Computed values

Q: What does PBE give for ZnS (#160)?
A: The hole effective mass (harmonic mean over directions) is 0.392 m_0.
In experiments on ZnS (phase not stated), the hole mass is 0.58 m_e (300 K, zincblende and wurtzite not distinguished).

Q: What does PBEsol give for B2Al4PAs5 (#8) (remark: doubtful: the gap is so narrow that the bands may be inverted)?
A: The hole effective mass (harmonic mean over directions) is 0.299 m_0.